Task: estimate the HSE12s result for Al4SnSb2Se [I-42m] (on the lattice of Ga4SnSb2Se).
Answer: calculated band gap Eg 1.48 eV

Q: What does WC give for HgNaS [C2/m]?
A: The enthalpy of formation is -0.60 eV per atom.

Task: estimate the hybrid DFT (HSE06) result for K3SeTaTe3 [R3m] (+1% strain along the [0001] axis, no transverse cell relaxation).
Answer: conduction-band effective mass 0.97 m₀

Task: estimate the DFT-PBEsol result for SrPb3Po4 [Pm-3m] (remark: without LO-TO splitting).
Answer: highest optical phonon frequency at Γ 128 cm^-1

Q: What does OFR2 give for GeMgP2 [I-42d] (external pressure of 1.5 GPa)?
A: The atomic volume is 21.4 Å3/atom.

Q: What does DFT-PBEsol give for BaCo2O6Sr [P4/mmm] (P4/mmm before relaxation)?
A: The enthalpy of formation is -1.73 eV per atom.

Q: What does DFT (r2SCAN) give for AuCd4Pt3 [P4/mmm] (remark: doubtful)?
A: The calculated density is 14.56 g cm⁻³ and the lattice constant c is 15.64 Å.

In experiments on CdIn2S4 (Fd-3m), the electron mass is 0.17 m_e (Faraday effect).
Q: What does rev-vdW-DF2 give for CdIn2S4 [R-3m]?
A: The conduction-band effective mass is 0.34 m₀.

Q: What does HSEsol give for MnFe2SiGe [Pmma] (remark: doubtful: it includes the strain energy of another functional's geometry)?
A: The energy relative to the ordered P2/m structure is 7.692 meV per atom.

Measurements on SeZn (F-43m) find a formation enthalpy of -163 kJ/mol (298 K).
Q: What does HSE06+D3(BJ) give for SeZn [R-3m] (remark: doubtful: it includes the strain energy of another functional's geometry)?
A: The enthalpy of formation is -0.65 eV per atom.

Task: estimate the hybrid DFT (HSE06) result for Pb2HfO4 [I4/mmm] (at 15 GPa).
Answer: calculated band gap Eg 2.66 eV

Task: estimate the DFT (r2SCAN) result for LaRuSbO6 [P312].
Answer: atomic volume 13.9 Å3/atom